Simulation summary

- clean (111) facet of Cu, reaction Ru(EtCp)2 → Ru(EtCp)* + EtCp* (Ru(EtCp)2 = bis(ethylcyclopentadienyl)ruthenium) at a full inhibitor layer of 1,3-diisopropylimidazol-2-ylidene (bound by IiPr → IiPr*; 1.3 per nm²), less one molecule per cell,, A = 1.48 nm² per cell: optB88-vdW//r2SCAN+rVV10 (remark: not checked against measurements) ΔETS (vs. separated reactants) 0.95 eV, transition-state energy relative to the adsorbed state 2.31 eV, E(adsorbed products) − E(separated reactants) -0.51 eV
- amorphous SiO2 with 4.1 OH per nm², reaction O-H* + MoCl5 → O-MoCl4* + HCl at a full inhibitor layer of benzoic acid (bound by PhCOOH + OH* → C7H5O2* + H2O; 3.4 per nm²), 1.45 nm² cell: r2SCAN+rVV10 (remark: not checked against measurements; a higher saddle may lie on the way; one patch of a glass that a learned potential made; the slab has a lower form) ΔETS (vs. separated reactants) 2.33 eV, transition-state energy relative to the adsorbed state 3.05 eV, ETS(inhibited) − ETS(uninhibited), each at its best site 2.75 eV
- clean (0001) facet of Ru, reaction Ru(tmm)(CO)3 → Ru(tmm)(CO)2* + CO* (Ru(tmm)(CO)3 = tricarbonyl(trimethylenemethane)ruthenium) at a full inhibitor layer of CF3C2H4SH (bound by CF3C2H4SH → C3H4SF3* + ½ H2; 5.7 per nm²), A = 1.57 nm² per cell: r2SCAN+rVV10 (remark: not checked against measurements; from a constrained structure, not a true saddle; the inhibitors move aside, over an unknown barrier) ΔETS (vs. separated reactants) 5.39 eV, transition-state energy relative to the adsorbed state 5.70 eV, ETS(inhibited) − ETS(uninhibited), each at its best site 9.33 eV
- OH-terminated amorphous HfO₂ (6.7 OH nm⁻²), reaction HfCl4 → HfCl3* + Cl* at a full inhibitor layer of pinacolborane (bound by HBpin + H* → BC6H12O2* + H2; 3.3 per nm²), less one molecule per cell,, A = 1.19 nm² per cell: r2SCAN+rVV10 (remark: not checked against measurements; one patch of a glass that a learned potential made; the top may be a constrained point on the way into the layer) ΔETS (vs. separated reactants) -0.59 eV, ETS(inhibited) − ETS(uninhibited), each at its best site 1.68 eV
- clean TiN(100), reaction C3H7O* + H2 → iPrOH + H* at a full inhibitor layer of isopropanol (bound by iPrOH → C3H7O* + ½ H2; 5.0 per nm²), A = 1.78 nm² per cell: RPBE//r2SCAN+rVV10 (remark: r2SCAN+rVV10 missed its lab check on layers' densities and losses; the reference surface relaxed to a lower form) ΔETS (vs. separated reactants) 0.76 eV, largest step barrier relative to a minimum on the path 0.38 eV, E(adsorbed products) − E(separated reactants) 0.71 eV, E(separated products) − E(separated reactants) -0.31 eV, energy of desorption of the volatile product -1.02 eV
- hydroxylated monoclinic ZrO₂(1̄11) with 4.5 bridging OH nm⁻², reaction Zr(NMe2)4 → Zr(NMe2)3* + NMe2* (Zr(NMe2)4 = tetrakis(dimethylamido)zirconium) at a full inhibitor layer of acetylacetone (enol) (bound by Hacac + OH* → C5H7O2* + H2O; 3.0 per nm²), A = 1.33 nm² per cell: r2SCAN+rVV10 (remark: not checked against measurements; from a constrained structure, not a true saddle) ΔETS (vs. separated reactants) 2.95 eV, transition-state energy relative to the adsorbed state 3.62 eV, ETS(inhibited) − ETS(uninhibited), each at its best site 4.59 eV
- distorted bare cubic TaN(100) surface, reaction HfCl4 → HfCl3* + Cl* at a full inhibitor layer of acetic acid (bound by AcOH → C2H3O2* + ½ H2; 5.2 per nm²), A = 1.54 nm² per cell: r2SCAN+rVV10 (remark: not checked against measurements; the ideal slab's distortion is peculiar to this cell) ΔETS (vs. separated reactants) 1.23 eV, E(adsorbed products) − E(separated reactants) 1.09 eV
- hexagonal La₂O₃(0001) surface with a hydroxyl density of 10.0 OH/nm², reaction O-H* + HfCl4 → O-HfCl3* + HCl at a full inhibitor layer of butanethiol (bound by BuSH + OH* → C4H9S* + H2O; 5.8 per nm²), less one molecule per cell,, A = 1.20 nm² per cell: optB88-vdW//r2SCAN+rVV10 (remark: not checked against measurements; from a constrained structure, not a true saddle; the slab has a lower form; the surface has many forms, and lower ones may exist; the true top may be higher) ΔETS (vs. separated reactants) -0.01 eV, transition-state energy relative to the adsorbed state 0.74 eV, ETS(inhibited) − ETS(uninhibited), each at its best site 2.30 eV
- bare Mo(110), reaction MoO2Cl2 → MoOCl2* + O* at a full inhibitor layer of butanethiol (bound by BuSH → C4H9S* + ½ H2; 5.9 per nm²), less one molecule per cell,, 1.54 nm² cell: r2SCAN+rVV10 (remark: not checked against measurements; from a constrained structure, not a true saddle; the top may be a constrained point on the way into the layer) ΔETS (vs. separated reactants) -0.80 eV, ETS(inhibited) − ETS(uninhibited), each at its best site 4.36 eV
- amorphous Al2O3 with 7.2 OH per nm², reaction O-H* + GaCl3 → O-GaCl2* + HCl at a full inhibitor layer of aniline (bound by aniline + OH* → C6H6N* + H2O; 4.5 per nm²), less one molecule per cell,, 1.11 nm² cell: optB88-vdW//r2SCAN+rVV10 (remark: not checked against measurements; one patch of a glass that a learned potential made; the slab has a lower form) ΔETS (vs. separated reactants) -0.29 eV, transition-state energy relative to the adsorbed state 0.97 eV, ETS(inhibited) − ETS(uninhibited), each at its best site 0.50 eV, E(adsorbed products) − E(separated reactants) -0.69 eV, E(separated products) − E(separated reactants) -0.24 eV
- bare W(110), reaction W-[C4H11Si]* + HfCl4 → W-HfCl3* + [C4H11Si]Cl at a full inhibitor layer of butylsilane (bound by SiH3(nBu) → SiC4H11* + ½ H2; 4.7 per nm²), 1.48 nm² cell: r2SCAN+rVV10 (remark: not checked against measurements; from a constrained structure, not a true saddle) ΔETS (vs. separated reactants) 2.72 eV, transition-state energy relative to the adsorbed state 3.08 eV
- clean TiSi₂(001) with the C54 structure, reaction Hf(MeCp)2Me(OMe) → Hf(MeCp)2(OMe)* + Me* (Hf(MeCp)2Me(OMe) = methoxo(methyl)bis(methylcyclopentadienyl)hafnium), A = 1.57 nm² per cell: RPBE//r2SCAN+rVV10 (remark: r2SCAN+rVV10 missed its lab check on barriers; the saddle may be that of another motion; the slab has a lower form) ΔETS (vs. separated reactants) 1.10 eV
- bare Co(0001), reaction [C5H7O2]* + CoCp(CO)2 → [C5H7O2]Co(C5H5)(CO)* + CO (CoCp(CO)2 = dicarbonyl(cyclopentadienyl)cobalt) at a full inhibitor layer of acetylacetone (enol) (bound by Hacac → C5H7O2* + ½ H2; 2.7 per nm²), less one molecule per cell,, 1.47 nm² cell: rev-vdW-DF2//r2SCAN+rVV10 (remark: not checked against measurements; from a constrained structure, not a true saddle) ΔETS (vs. separated reactants) -0.91 eV, transition-state energy relative to the adsorbed state 1.20 eV